DFT results

At the PBEsol level, Sr4MgTi3O10 (I-4m2) shows an electronic DOS in a window of about ±0.4 eV centered on the Fermi energy of 0.289 states/eV per atom. At the PBE level, TaNbC2 (Pmm2) shows an electronic DOS in a window of about ±0.2 eV centered on the Fermi energy of 0.839 states/eV per atom and a mean Fermi velocity ⟨vF⟩ of 3.411 10⁵ m/s.